Calculated properties

fcc Ir Σ3(112)[1$\bar{1}$0] symmetric tilt GB with N solute, solute coverage 1.38 atoms/nm²; DFT-PBEsol (remark: the same calculation in r2SCAN missed its lab check); lowest segregation energy E$_{seg}$,min with respect to the most stable solute site in bulk Ir (negative if bound) -0.83 eV